First-principles data

Calculations on ordered LuI0.5Cl0.5Br2 (P1) with rVV10 yield an average volume per atom of 34.1 Å^3/atom.
Calculations on Rh1 V7 (Im-3m) with DFT-r2SCAN yield an average volume per atom of 13.2 Å^3/atom.